First-principles data

compound & symmetry & functional & assured electron complexity factor (HSE06) & assured HSE06 electron DOS effective mass [mₑ] & minimum vertical separation between the two lowest conduction bands near the CBM (HSE06, up to 5 eV) [eV] & heavier-carrier mean m* from HSE06 [mₑ] \\
\hline
monoclinic Cl1 Hg3 I2 Sb1 & Pm, monoclinic & DFT-HSE06 & 1.5 & 0.23 & 0.54 & 0.293 \\